DFT results

## AgP₃O₈ (C2/m)
LDA results
hole eff. mass (directional harmonic avg.): 5.034 m_e

## LaAlNb2O8 (P2)
TASK results
remark: doubtful
hole eff. mass (directional harmonic avg.): 2.642 m_e

## Ga₂InScO₆ (Imm2)
r2SCAN results
remark: doubtful
hole eff. mass (directional harmonic avg.): 3.014 m_e

## CdPb₂O₂I₂ (C2/m), isolated sheet, 2 layers
rVV10 results
hole eff. mass (directional harmonic avg.): 1.195 m_e

## MoWS₃Te (Pm)
TASK results
hole eff. mass (directional harmonic avg.): 0.974 m_e

## Y₄N₂SSe₂ (C2/m)
r2SCAN results
hole eff. mass (directional harmonic avg.): 0.843 m_e
median energy of optical excitations: 5.911 eV

## Mo₂Li₂RbCsO₈ (P3)
LDA results
remark: doubtful
hole eff. mass (directional harmonic avg.): 5.580 m_e

## PtNi₃Ti₄Ge₄ (P-43m)
r2SCAN results
hole eff. mass (directional harmonic avg.): 0.736 m_e
Hill-averaged shear modulus G_H: 84.79 GPa
Young's modulus (Voigt–Reuss–Hill average): 216.3 GPa
ΔE_mix vs. F-43m TiPtGe and F-43m TiNiGe: 18.61 meV/atom
Voigt-Reuss-Hill Poisson ratio ν_VRH: 0.276
longitudinal wave velocity of the polycrystalline aggregate: 5.997 km/s

## CsAlTe2 (I4/mcm)
vdW-DF3-opt2 results
hole eff. mass (directional harmonic avg.): 0.564 m_e

## chalcopyrite lithium gallium telluride
r2SCAN+D3(BJ) results
hole eff. mass (directional harmonic avg.): 0.374 m_e

## CsH₂I (Pmmn)
PBEsol results
remark: doubtful
hole eff. mass (directional harmonic avg.): 1.466 m_e

## AlSiS₃ (P-31m)
rev-vdW-DF2 results
hole eff. mass (directional harmonic avg.): 1.217 m_e
Hill-averaged shear modulus G_H: 22.86 GPa
Young's modulus (Voigt–Reuss–Hill average): 57.87 GPa
single-crystal elastic constant C11: 162.4 GPa
single-crystal elastic constant C12: 39.57 GPa
single-crystal elastic constant C13: 7.81 GPa

## MgRbSb (P4/nmm)
TM results
remark: doubtful
hole eff. mass (directional harmonic avg.): 0.521 m_e

## BaHfWN4 (P21/m)
LDA results
remark: doubtful
hole eff. mass (directional harmonic avg.): 1.344 m_e

## Pb₆Te₃SeS₂ (Pmmm)
GAM results
hole eff. mass (directional harmonic avg.): 0.163 m_e

## RhCo₃As₄S₄ (R3)
r2SCAN results
hole eff. mass (directional harmonic avg.): 0.505 m_e
median energy of optical excitations: 3.176 eV
ΔE_mix vs. P213 RhAsS and P213 CoAsS: 10.70 meV/atom